First-principles data

* UNiRuSi2 [P4/nmm]: r2SCAN calculated E_gap 0.00 eV